First-principles data

| formula | system | functional | remark | segregation energy relative to an interstitial site in bulk MoSi₂ (negative = favourable) [eV] |
|---|---|---|---|---|
| interstitial N at the coincidence interface of tetragonal MoSi2(110) with Ti(0001) | most stable interstitial site, one solute atom per 0.71 nm², matched at 4:9 surface cells, rotated by 0.1°, Ti strained by 2.8% and 2.5% | r²SCAN | not checked against measurements; an idealized interface, with no sites tried inside the Ti | -5.75 |